When Ni4IrCu [C2/m] is calculated with DFT (r2SCAN), the elastic constant (C11) is 389 GPa, the elastic constant (C12) is 163 GPa, the elastic constant (C13) is 136 GPa, the elastic constant (C22) is 388 GPa, the elastic constant (C23) is 129 GPa and the elastic constant (C33) is 411 GPa.

When Pd2FeF8 [C2/m, no. 12] is calculated with r²SCAN+U, the elastic constant (C46) is 1.9 GPa.

We ran DFT (r2SCAN) on GaMgAs [C2, no. 5] and found that its elastic constant (C11) is 85.1 GPa, its elastic constant (C12) is 40.2 GPa, its elastic constant (C13) is 36.0 GPa, its elastic constant (C22) is 117 GPa, its elastic constant (C23) is 21.5 GPa and its elastic constant (C33) is 95.4 GPa.

We ran DFT (r2SCAN) on Au2Pd5La4 [P2/m, no. 10] and found that its elastic constant (C46) is 1.8 GPa.

When Rh6YbAs4 [P-6m2, no. 187] is calculated with DFT (r2SCAN), the elastic constant (C11) is 291 GPa, the elastic constant (C12) is 138 GPa, the elastic constant (C13) is 150 GPa, the elastic constant (C33) is 256 GPa and the elastic constant (C44) is 53.0 GPa.

We ran DFT (r2SCAN) on Cd2HgO3 [R-3m, no. 166] (remark: elastically unstable) and found that its elastic constant (C11) is 137 GPa, its elastic constant (C12) is 76.2 GPa, its elastic constant (C13) is 93.3 GPa, its elastic constant (C33) is 262 GPa, its elastic constant (C44) is -1.4 GPa and its elastic constant (C14) is -2.2 GPa.

When FeCoS4 [P21/c, no. 14] is calculated with DFT (r2SCAN), the elastic constant (C46) is -2.1 GPa.

When La4CTe2S [P2/m, no. 10] is calculated with r²SCAN+rVV10, the elastic constant (C11) is 120 GPa, the elastic constant (C12) is 38.0 GPa, the elastic constant (C13) is 56.2 GPa, the elastic constant (C22) is 122 GPa, the elastic constant (C23) is 54.9 GPa and the elastic constant (C33) is 119 GPa.

We ran r²SCAN+rVV10 on CuBiSrSe3 [P21/m, no. 11] and found that its elastic constant (C46) is -0.6 GPa.

When Al2GaCo [Cmcm, no. 63] is calculated with DFT (r2SCAN), the elastic constant (C44) is 72.2 GPa, the elastic constant (C55) is 99.7 GPa and the elastic constant (C66) is 87.4 GPa.

When Al4Cu2Zr [P21/m, no. 11] is calculated with DFT (r2SCAN), the elastic constant (C46) is -0.7 GPa.

We ran DFT (r2SCAN) on Ti4Fe2Ga5 [P2/m] and found that its elastic constant (C46) is 1.6 GPa.